- MgO, pair made of boron substituting for magnesium and scandium substituting for magnesium (B_{Mg}–Sc_{Mg}), charge -1, spin 1/2, about Cs symmetry, nucleus: B with 1 O at 1.37 Å, 2 Mg at 2.33 Å and 1 Sc at 2.38 Å, part of the defect and with the most spin: r²SCAN on HSE06 geometries boron-11 quadrupole coupling constant (QCC) 4.10 MHz, Voronoi atomic spin population ρ 0.578 electrons
- Si, pair made of boron at a substitutional site and interstitial nickel (B_{Si}–Ni_{i}), charge 0, spin 1/2, about Cs symmetry, nucleus: B with 4 Si at 2.07 to 2.17 Å and 1 Ni at 2.10 Å, part of the defect, 2.1 Å from the atom with the most spin: r²SCAN on HSE06 geometries (remark: another electronic state than HSE06's; the sign means little, as η is near 1) boron-11 quadrupole coupling constant (QCC) -0.37 MHz
- zinc-blende SiC, pair made of aluminum substituting for silicon and boron substituting for carbon (Al_{Si}–B_{C}), 3C polytype, charge -1, spin 1/2, about C3v symmetry, nucleus: B with 3 Si at 1.91 Å and 1 Al at 2.13 Å, part of the defect and with the most spin: r²SCAN on HSE06 geometries boron-11 quadrupole coupling constant (QCC) 2.26 MHz, Voronoi atomic spin population ρ 0.469 electrons
- h-BN (space group No. 194), boron vacancy (V_{B}), at the measured lattice, charge 0, spin 1/2, about C2v symmetry, nucleus: B with 3 N at 1.44 to 1.45 Å, 3.72 Å from the atom with the most spin, mean of 2 alike: HSE06 (remark: may be spin-contaminated) boron-11 quadrupole coupling constant (QCC) 3.70 MHz, electric field gradient asymmetry parameter 0.03, Voronoi atomic spin population ρ 0.007 electrons, s-projected spin magnetization within the atom's PAW sphere 0.002 electrons, net p-electron spin within the atom's projector augmented-wave sphere 0.005 electrons